{"formula": "a 4-layer stack of MoSe2 in AbA BcB CaC AbA stacking", "case": "sites lettered from the bottom, anions in capitals, in an applied vertical field D/ε0, positive upward, atoms held fixed", "xc": "r2SCAN+rVV10", "remark": "not checked against measurements", "α_zz/ε_0 (out-of-plane electronic polarizability per area, from the slope of potential step vs. field) [Å]": 22.35}